Calculated properties

| compound | space group | case | functional | remark | isotropic ¹⁷⁷Hf hyperfine coupling a [MHz] | axial ¹⁷⁷Hf hyperfine coupling b (A∥ = a + 2b) [MHz] |
|---|---|---|---|---|---|---|
| o-hafnia | Pca2₁ | nearest-neighbor Zr_Hf–Ti_Hf pair, charge +1, spin 1/2, about C1 symmetry, nucleus: Hf with 7 O at 2.02 to 2.22 Å, 3.16 Å from the atom with the most spin | r2SCAN on HSE06 geometries | hardly checked against measurements for such a metal; a lower, rearranged state exists; the electron may be partly the host's own; the isotropic part lacks core polarization | -4.49 | 0.21 |
| α-quartz silicon dioxide | P3₂21 | nearest-neighbor Hf_Si–B_Si pair, charge 0, spin 1/2, about C1 symmetry, nucleus: Hf with 4 O at 1.90 to 2.03 Å, part of the defect, 2.03 Å from the atom with the most spin | PBEsol on HSE06 geometries | the isotropic part lacks core polarization | -3.03 | 4.80 |
| hexagonal lanthana | P3̄m1 | nearest-neighbor V_O–Hf_La pair, charge -3, spin 1, on the O site with 4 La at a mean 2.39 Å, about Cs symmetry, nucleus: Hf with 3 O at 2.04 Å, part of the defect, 3.44 Å from the atom with the most spin | hybrid DFT (HSE06) | hardly checked against measurements for such a metal; the ground state is unsure; the isotropic part lacks core polarization | -79.2 | -3.31 |
| θ-Al2O3 | C2/m | Hf on Al's site next to Si on Al's site, charge -1, spin 1/2, on the Al site with 4 O at a mean 1.77 Å and the Al site with 6 O at a mean 1.93 Å, about Cs symmetry, nucleus: Hf with 6 O at 2.03 to 2.35 Å, part of the defect and with the most spin | PBEsol on HSE06 geometries | hardly checked against measurements for such a metal; the orbital term is left out, and may be large; the isotropic part lacks core polarization | 54.1 | 11.9 |
| HfZrO₄ (HZO) | Pc | nearest-neighbor F_O–Al_Zr pair, polar orthorhombic phase, Hf and Zr in alternate (001) planes, charge -1, spin 1/2, on the O site with 1 Hf and 2 Zr at a mean 2.11 Å, about C1 symmetry, nucleus: Hf with 7 O at 2.05 to 2.28 Å, 3.29 Å from the atom with the most spin | hybrid DFT (HSE06) | hardly checked against measurements for such a metal; the isotropic part lacks core polarization | -10.1 | 3.69 |
| HfSiO4 | I41/amd | B on Si's site next to a vacancy of O, charge 0, spin 1/2, about Cs symmetry, nucleus: Hf with 8 O at 2.12 to 2.29 Å, 6.58 Å from the atom with the most spin | DD-PBE0 on HSE06 geometries | hardly checked against measurements for such a metal; the orbital term is left out, and may be large; the isotropic part lacks core polarization | 17.4 | 0.61 |